Cs8Ta8Si8PoS39 (P1) by HSEsol => enthalpy of formation -1.10 eV atom⁻¹
Ba2NF (R-3m), (10-14)-oriented surface by r2SCAN+rVV10 => IE (semilocal DFT) 2.14 eV, CBM depth below vacuum (semi-local functional) 1.04 eV